{"formula": "K6PbMgSc4S12", "sg": "P2/m", "case": "(10-1) surface", "xc": "DFT (r2SCAN)", "remark": "may be polar", "surface energy σ [J/m2]": 0.37}
{"formula": "BiInO₂(202̄1)", "sg": "P6₃/mmc", "xc": "r²SCAN+rVV10", "surface energy σ [J/m2]": 1.02}
{"formula": "HLi₃O₅W(101̄0)", "sg": "P6₃mc", "xc": "DFT (r2SCAN)", "surface energy σ [J/m2]": 0.34}
{"formula": "AlMnN₂(110)", "sg": "I4̄2d", "xc": "DFT (r2SCAN)", "surface energy σ [J/m2]": 1.90}
{"formula": "B6P", "sg": "R-3m", "case": "(01-15) surface", "xc": "DFT (r2SCAN)", "remark": "may be polar", "surface energy σ [J/m2]": 3.37}
{"formula": "CdTe", "sg": "P42/mnm", "case": "(100) surface", "xc": "r²SCAN+rVV10", "surface energy σ [J/m2]": 0.23}
{"formula": "FePd₆Tm(100)", "sg": "P4/mmm", "xc": "DFT (r2SCAN)", "surface energy σ [J/m2]": 1.74}
{"formula": "O₆OsPb₂Sc(111̄)", "sg": "C2/m", "xc": "DFT (r2SCAN)", "surface energy σ [J/m2]": 0.92}
{"formula": "hexagonal FeGe(101̄0)", "xc": "DFT (r2SCAN)", "surface energy σ [J/m2]": 1.28}
{"formula": "Br₂Cl₉Sb(001)", "sg": "P1̄", "xc": "r²SCAN+rVV10", "surface energy σ [J/m2]": 0.14}
{"formula": "Nb4BeSi", "sg": "P4/mcc", "case": "(100) surface", "xc": "DFT (r2SCAN)", "surface energy σ [J/m2]": 2.77}
{"formula": "Cu₂O₃(111)", "sg": "Fdd2", "xc": "DFT (r2SCAN)", "surface energy σ [J/m2]": 0.88}
{"formula": "Ge₂MgO₇Sr₂(102)", "sg": "P4̄2₁m", "xc": "DFT (r2SCAN)", "surface energy σ [J/m2]": 1.07}
{"formula": "Co₂CrSi₂V(101̄)", "sg": "P2₁/m", "xc": "DFT (r2SCAN)", "surface energy σ [J/m2]": 2.41}
{"formula": "Fe3Co4", "sg": "R-3", "case": "(10-10) surface", "xc": "DFT (r2SCAN)", "surface energy σ [J/m2]": 2.74}
{"formula": "Co₄LaRu(110)", "sg": "Cmmm", "xc": "DFT (PBEsol)", "surface energy σ [J/m2]": 1.97}
{"formula": "chalcopyrite As₂SnZn(213)", "xc": "r²SCAN+rVV10", "surface energy σ [J/m2]": 0.92}
{"formula": "CaCu₄Mg(110)", "sg": "F4̄3m", "xc": "DFT (r2SCAN)", "surface energy σ [J/m2]": 1.17}
{"formula": "BiFr₃Pt₂RbSb₃(301)", "sg": "Pm", "xc": "r²SCAN+rVV10", "remark": "perhaps lowered by a distortion", "surface energy σ [J/m2]": 0.37}
{"formula": "Fe₄P₂Ta(221)", "sg": "P4₂/mnm", "xc": "DFT (r2SCAN)", "surface energy σ [J/m2]": 1.73}
{"formula": "Ba₃F₃N(101̄)", "sg": "P2₁/m", "xc": "DFT (r2SCAN)", "surface energy σ [J/m2]": 0.25}
{"formula": "GaSe", "sg": "I-4", "case": "(100) surface", "xc": "r²SCAN+rVV10", "surface energy σ [J/m2]": 0.49}
{"formula": "ClCr(112)", "sg": "I4/mmm", "xc": "DFT (r2SCAN)", "remark": "perhaps lowered by a distortion", "surface energy σ [J/m2]": 0.14}
{"formula": "Ba₄Ir₂O₁₂Ti(0001)", "sg": "P6₃mc", "xc": "DFT (r2SCAN)", "remark": "may be polar", "surface energy σ [J/m2]": 0.70}